{"compound": "Sb4O5Br2", "space_group": "P21/c", "method": "r2SCAN shifted to the HSE06 gap", "refractive index at long wavelengths": 2.20, "electronic permittivity": 4.84, "refractive index at 589 nm": 2.31, "birefringence at long wavelengths": 0.110, "birefringence at 589 nm": 0.136, "Abbe number": 15}